W native oxide, modeled as a-WO$_3$ with 4.1 OH/nm², reaction O-[C6H11]* + MoO2Cl2 → O-MoOCl2(O[C6H11])* at a full inhibitor layer of 3-hexyne (bound by hexyne + H* → C6H11*; 2.7 per nm²), less one molecule per cell,, 1.46 nm² periodic slab model by r2SCAN+rVV10 (remark: one patch of a glass that a learned potential made) -> shorter reacting C-O distance at the transition state 1.35 Å, reacting C-O distance at the transition state (longer of two) 1.75 Å, reacting Mo···O separation at the transition state 2.12 Å